Simulation summary

| Crystal | Symmetry | Case | Functional | Vacuum work function [eV] |
|---|---|---|---|---|
| BaAl4 | No. 139 | (100) facet | r2SCAN meta-GGA | 3.41 |
| NbTeSe | No. 11 | (001) facet | r2SCAN+D4 | 5.37 |
| NbReSi | No. 189 | (10-11) facet | r2SCAN meta-GGA | 4.12 |
| Fe6GeSi | P4/mmm | (112) surface | r2SCAN meta-GGA | 4.62 |
| La6As5Se | No. 12 | (131) facet | r2SCAN meta-GGA | 3.07 |
| Ba3Au4Ga4 | No. 71 | (107) facet | r2SCAN meta-GGA | 3.14 |
| Sm3Cu4Sn4 | Immm | (114) surface | r2SCAN meta-GGA | 3.93 |
| NbIrZn | No. 216 | (210) facet | r2SCAN meta-GGA | 4.33 |
| ScCrC2 | No. 194 | (10-14) facet | r2SCAN meta-GGA | 3.41 |
| Zr2CoP | P21/m | (012) surface | r2SCAN+rVV10 | 3.91 |
| Ac3P2S | No. 71 | (103) facet | r2SCAN meta-GGA | 2.30 |
| Ti4Nb3Mo2 | No. 2 | (01-3) facet | DFT (PBEsol) | 4.57 |